Computed values

- SiOCH, modeled as methylated amorphous SiO₂ with 2.8 Si-CH₃ and 1.4 OH per nm², reaction Ru(cymene)(chd) → Ru(cymene)* + chd (Ru(cymene)(chd) = (1,3-cyclohexadiene)(p-cymene)ruthenium), simulation cell cross-section 1.45 nm²: r2SCAN+rVV10 (remark: this method missed its lab check on barriers; a higher saddle may lie on the way; a lower path may exist; one patch of a glass that a learned potential made; the slab may have a lower form) surface reaction barrier starting from the adsorbed state 3.72 eV, apparent barrier (transition state vs. separated reactants) 2.79 eV
- otherwise H-covered Si(001)-2×1 under −3.0% in-plane strain, reaction Cl* + H* → HCl(g) (recombinative desorption; both atoms leave one Si atom) with both atoms from the first of two neighbouring top atoms that aren't dimerised (SiH-Cl and SiH-H), periodic surface cell, 2.22 nm²: ωB97M-V//r2SCAN+rVV10 (remark: r2SCAN+rVV10 missed its lab check on barriers) forward reaction barrier, Ea,fwd 2.89 eV, ΔE‡_rev (adsorbed products) 0.65 eV